Calculated properties

Calculations on Ag2SiS2Se (space group No. 44) with GGA-PBEsol yield a hole effective mass (harmonic mean over directions) of 1.167 m₀. With r²SCAN, we obtain for cubic perovskite AgNiF3 (remark: doubtful) a hole effective mass (harmonic mean over directions) of 8.273 m₀. With r²SCAN, we obtain for Pb4S2SeTe (space group No. 160) (ordered R3m structure with 10% unlike-atom pairs) a hole effective mass (harmonic mean over directions) of 0.230 m₀ and a relative energy vs. the R-3m ordering with 40% heteroatomic pairs of 0.802 meV atom⁻¹. With HSE06+D3, we obtain for C14H24Pb2 (space group No. 12) (remark: doubtful) a hole effective mass (harmonic mean over directions) of 3.248 m₀. With GGA-PBEsol, we obtain for hexagonal CdSe (under uniaxial strain of -1.2% in the [1-100] direction) a hole effective mass (harmonic mean over directions) of 0.169 m₀, an energy relative to the unstrained structure of 0.533 meV atom⁻¹ and a uniaxial stress (tension positive) of -0.499 GPa. When unstrained CdSe (P63mc) is measured, the hole mass is 0.6 m_e (density-of-states). Calculations on Ac2SH4 (space group No. 166) with r²SCAN yield a hole effective mass (harmonic mean over directions) of 0.440 m₀, a G_VRH of 41.75 GPa, a Young's modulus (Voigt–Reuss–Hill average) of 103.9 GPa, a C11 of 145.3 GPa and a C12 of 41.74 GPa. With r2SCAN+rVV10, we obtain for SnPt2S3Se3 (space group No. 156) a hole effective mass (harmonic mean over directions) of 1.139 m₀. Calculations on La2NiGaO6 (space group No. 12) (in the ferromagnetic phase) with HSE yield a hole effective mass (harmonic mean over directions) of 0.979 m₀ and a maximum atom-resolved spin moment of 0.932 μ_B. Calculations on Ca2ScNbO6 (space group No. 123) with GGA-PBEsol (remark: doubtful) yield a hole effective mass (harmonic mean over directions) of 0.713 m₀. With mBEEF, we obtain for XeF2 (space group No. 139) (+1.5% [001] uniaxial strain, lateral dimensions fixed) a hole effective mass (harmonic mean over directions) of 2.123 m₀. Calculations on ZnAl2S4 (space group No. 164) with MGGAC yield a hole effective mass (harmonic mean over directions) of 0.600 m₀. With GLLB-SC, we obtain for CaNaAuGeS4 (space group No. 5) (under biaxial strain of -3% in the (010) plane) a hole effective mass (harmonic mean over directions) of 0.980 m₀. With GGA-PBEsol, we obtain for BaBiSe2F (space group No. 129) (under uniaxial strain of +1.5% in the [110] direction) (remark: doubtful: two programs disagree under PBEsol) a hole effective mass (harmonic mean over directions) of 1.688 m₀. With GAM, we obtain for AgCuCdSiS4 (space group No. 82) (remark: doubtful) a hole effective mass (harmonic mean over directions) of 1.356 m₀. With GGA-PBEsol, we obtain for ZnBeSeTe (space group No. 156) a hole effective mass (harmonic mean over directions) of 0.306 m₀. Calculations on Zn3Al2S5Se (space group No. 146) with r2SCAN+rVV10 yield a hole effective mass (harmonic mean over directions) of 1.271 m₀. With rVV10, we obtain for C6H6F8O6 (space group No. 15) (remark: doubtful) a hole effective mass (harmonic mean over directions) of 2.428 m₀. Calculations on In2ZrI6 (space group No. 148) with LDA (remark: doubtful) yield a hole effective mass (harmonic mean over directions) of 0.508 m₀. With HISS, we obtain for C18H10Cl2O2S2 (space group P-1) (-1.2% uniaxial strain along [100]) (remark: doubtful) a hole effective mass (harmonic mean over directions) of 7.580 m₀. Calculations on Na2Au2SeS5 (space group No. 5) with OFR2 yield a hole effective mass (harmonic mean over directions) of 1.346 m₀. Calculations on SrZn2O3 (space group No. 71) with r²SCAN yield a hole effective mass (harmonic mean over directions) of 1.042 m₀. With revTPSS, we obtain for Cs3Rb2CuSbAs (space group No. 160) a hole effective mass (harmonic mean over directions) of 1.126 m₀. With GGA-PBEsol, we obtain for TlGaF6 (space group R-3) (on the lattice of InGaF6) (remark: doubtful) a hole effective mass (harmonic mean over directions) of 2.751 m₀. Calculations on Ag2CdZn3Ga2S8 (space group No. 1) with r²SCAN yield a hole effective mass (harmonic mean over directions) of 0.571 m₀. Calculations on CBr2Se4 (space group No. 33) (under uniaxial strain of +1.5% in the [010] direction) with r2SCAN+D3(BJ) (remark: doubtful: it relaxed to a cell whose proportions differ from the given one's by over 8%) yield a hole effective mass (harmonic mean over directions) of 2.737 m₀, an energy relative to the unstrained structure of 0.235 meV atom⁻¹ and a uniaxial stress (tension positive) of 0.178 GPa. Calculations on Cs2NiCl5 (space group P4/mmm) with GGA-PBEsol (remark: doubtful) yield a hole effective mass (harmonic mean over directions) of 0.307 m₀. Calculations on PbFBr (space group No. 63) with vdW-DF-cx (remark: doubtful) yield a hole effective mass (harmonic mean over directions) of 0.569 m₀. Calculations on BaSrTiS4 (space group No. 11) with GGA-PBEsol (remark: doubtful) yield a hole effective mass (harmonic mean over directions) of 1.275 m₀. Calculations on cubic perovskite BaZrO3 with vdW-DF-C09 (remark: doubtful) yield a hole effective mass (harmonic mean over directions) of 1.171 m₀. Calculations on C3Se8 (space group P-1) with rVV10 yield a hole effective mass (harmonic mean over directions) of 0.993 m₀, a G_VRH of 6.68 GPa, a Young's modulus (Voigt–Reuss–Hill average) of 17.85 GPa and a VRH Poisson's ratio of 0.336. With GGA-PBEsol, we obtain for SrAl2SnO6 (space group No. 155) (remark: doubtful) a hole effective mass (harmonic mean over directions) of 2.167 m₀. With optB88-vdW, we obtain for HfO3 (space group Cmcm) (-0.5% biaxial strain in the (010) plane) (remark: doubtful) a hole effective mass (harmonic mean over directions) of 3.211 m₀.